First-principles data

Crystal, System, Functional, Remark, +4/+3 trap level above the valence band edge of amorphous In2O3 [eV], +3/+2 trap level above the valence band edge of amorphous In2O3 [eV]
an O vacancy with 2 N in place of 2 O beside it near the interface of amorphous HfO2 on amorphous In2O3, 2.4 Å into the amorphous In2O3 from interface 1, HSE06 hybrid DFT, one site in one model; the glass itself may hold the carrier; a nearby site is lower; a lower state of another sort isn't counted; this method missed its lab check, 0.86, 1.53